| Crystal | Case | Theory | Remark | Relative energy (on-surface fluorine taken as zero) [eV] |
|---|---|---|---|---|
| F occupying an interstitial site under the (131) surface of TiSi₂ in the C54 structure with mixed Si/Ti termination | axes a < b < c, the most weakly bound atom of an adsorbed layer of 9.5 F atoms/nm² (7 per cell), with the others left on the surface, most stable site 2.15 to 4.3 Å deep | BEEF-vdW on rescaled rev-vdW-DF2 geometries | the same calculation in rev-vdW-DF2 missed its lab check on pure metals; metastable, as a structure with a displaced host atom lies lower; reference state: metastable, as a structure with a displaced host atom lies lower | 3.50 |